Computed values

Cs2Ag2F5 in P4/mmm by r2SCAN+rVV10 (remark: the magnetic order is undecided) => largest atom-resolved magnetic moment 0.07 μB, magnetisation μ0M 0.01 T, magnitude of the spin polarisation of the Fermi-level density of states 12 %, ferromagnetic stabilization energy relative to the lowest competing magnetic order 1 meV per magnetic atom